At the an independent-particle absorption spectrum (r2SCAN, shifted to HSE06's gap) level, Al3BC3 [P63/mmc] (gap: HSE06, wavelength: 589, thickness: 500) shows a calculated offset of the absorption edge above E_g of 1.30 eV, a refractive index at 589 nm of 2.53 and a birefringence at 589 nm of 0.569.